Q: What does PBE give for GdGaAl [P6_3/mmc]?
A: The density is 6.62 g/cm³, the energy above competing phases is 14 meV/atom, the cohesive energy is 3.83 eV/atom and the states at Fermi level is 0.41 per eV per atom.

Q: What does PBE give for cubic Rb2TeBr6?
A: The density is 3.77 g/cm³, the energy above competing phases is -58 meV/atom and the cohesive energy is 2.42 eV/atom.

Task: estimate the r2SCAN+rVV10 result for VReCl6 [R3].
Answer: density 4.19 g/cm³, energy above competing phases 25 meV/atom and cohesive energy 3.88 eV/atom

Task: estimate the r2SCAN result for YScSi2O7 [C2].
Answer: density 3.75 g/cm³, energy above competing phases -1 meV/atom and cohesive energy 6.87 eV/atom

Task: estimate the r2SCAN+U result for MnFeF6 [P-1].
Answer: density 3.73 g/cm³ and energy above competing phases 22 meV/atom

Q: What does r2SCAN give for VW2CP [Cmcm]?
A: The density is 12.45 g/cm³, the energy above competing phases is 140 meV/atom, the cohesive energy is 6.62 eV/atom and the states at Fermi level is 0.67 per eV per atom.

Task: estimate the r2SCAN+U result for LiNiF4 [C2/m].
Answer: density 3.89 g/cm³ and energy above competing phases -5 meV/atom

Task: estimate the PBE result for Na2PtO2 [Immm].
Answer: density 6.43 g/cm³, energy above competing phases -12 meV/atom and cohesive energy 3.88 eV/atom

Q: What does r2SCAN+rVV10 give for Li4I2BrCl [I-4]?
A: The density is 3.06 g/cm³, the energy above competing phases is 24 meV/atom and the cohesive energy is 3.14 eV/atom.

Q: What does PBE give for Cs2Ni3Se4 [Fmmm]?
A: The density is 4.90 g/cm³, the energy above competing phases is -70 meV/atom and the cohesive energy is 3.57 eV/atom.

Q: What does PBE give for Gd2ScB6 [P6/mmm]?
A: The density is 6.76 g/cm³, the cohesive energy is 6.03 eV/atom and the states at Fermi level is 0.41 per eV per atom.

Task: estimate the r2SCAN result for VMnB [Cmcm].
Answer: density 6.14 g/cm³, energy above competing phases 81 meV/atom, cohesive energy 5.23 eV/atom and states at Fermi level 0.55 per eV per atom